DFT results

6R-tantalum diselenide, I on the Se site (site 3 of 4), 1/16 substitution by vdW-DF2 => average DOS within approximately ±0.4 eV of the Fermi level 0.474 states/eV per atom
CaCoSi(100) slab in #129, slab thickness = 9.7 Å by HSE06 (remark: doubtful: it includes the strain energy of another functional's geometry) => surface energy per unit area 1.46 J m-2
IrNi$_{5}$Zn$_{4}$ in #123 by HSE06 (remark: doubtful: it includes the strain energy of another functional's geometry) => formation enthalpy -0.14 eV atom⁻¹
PtCu$_{3}$ in #221, Zr on the Pt site, 1/8 substitution by MACE-MPA-0 (machine-learned potential) => substitutional energy 0.54 eV
TiTa2Nb6 in C2/m by PET-MAD-S 1.6 (machine-learned potential) (remark: without LO-TO splitting) => top zone-centre optical mode 195 cm-1
Rb2TiBr4I2 in C2/m, (010) surface, 3.7 Å film by AM05 (remark: doubtful: it includes the strain energy of another functional's geometry) => surface energy per unit area 0.09 J m-2
ordered SnS$_{0.5}$Se$_{1.5}$ in #10, free-standing 2D crystal, 2-layer stack by LDA => valence band maximum below the vacuum level 6.22 eV
ordered Cd$_{0.375}$Hg$_{0.375}$Zn$_{0.25}$Se in #35, P on the Se site (next to 2 Cd, 1 Hg and 1 Zn), 1/16 substitution by MACE-MPA-0 (machine-learned potential) => substitutional energy 1.11 eV